First-principles data

The reaction SiH(NMe2)3 → SiH(NMe2)2* + NMe2* (dissociative adsorption) on bare β-Si3N4(0001) (1.50 nm² cell) was studied in HSE06-D3(BJ)//r2SCAN+rVV10 (remark: r2SCAN+rVV10 missed its lab check on barriers; a higher saddle may lie on the way), where its energy barrier relative to the adsorbed reactants equals 1.38 eV, its energy of the transition state with respect to the infinitely separated reactants equals -2.92 eV and its activation barrier for the reverse reaction equals 0.04 eV.
Within HSE06-D3(BJ)//r2SCAN+rVV10, the etch step (*CH2)SiF2(CH3) + HF(g) + NH3(g) → *CH3 + NH3(g) + SiF3(CH3)(g) (HF breaking the last Si-C back bond, with NH3 as the proton's relay) on α-cristobalite SiO2(101) with 4.9 single silanols per nm² (1.63 nm² cell) (remark: r2SCAN+rVV10 missed its lab check on barriers; a higher saddle may lie on the way; a proton is already shared or passed in the adsorbed state; the saddle covers only a later part of the step) is found to have an activation barrier relative to the adsorbed reactants of 1.79 eV.
The etch step (*Ge)3Ge(OH) + H2O(g) → (*Ge)2Ge(OH)2 + *GeH (H2O breaking the Ge-Ge back bond) on Ge(111), with one H on each top Ge atom (1.25 nm² cell) was studied in RPBE//r2SCAN+rVV10 (remark: r2SCAN+rVV10 missed its lab check on barriers), where its activation barrier relative to the adsorbed reactants equals 2.34 eV, its ETS (relative to separated reactants) equals 2.25 eV and its reverse barrier height equals 1.08 eV.
The etch step (*Ge)(*Si)(*SiH)SiF + HF(g) + H2O(g) → (*Ge)(*Si)SiF2 + *SiH2 + H2O(g) (HF breaking the Si-Si dimer bond, with H2O as the proton's relay; Ge in place of one of the site's Si neighbours) on Si(100)-(2×1), with one H on each dimer atom (1.18 nm² cell) was studied in RPBE//r2SCAN+rVV10 (remark: r2SCAN+rVV10 missed its lab check on barriers), where its activation barrier relative to the adsorbed state equals 1.19 eV.
Within RPBE//r2SCAN+rVV10, the reaction AsH2* + H* → AsH* + H2(g) (elimination from an adsorbed fragment; the group's H leaves with the other site's H) at two bonded surface atoms (Ge-AsH2 and Ge-H) on otherwise H-terminated Si(110) (in-plane supercell area of 1.25 nm²) (remark: not checked against measurements) is found to have an activation energy Ea of 1.60 eV and an overall barrier for reaction and desorption, taken as the largest uphill energy difference from any earlier to any later state of 1.60 eV.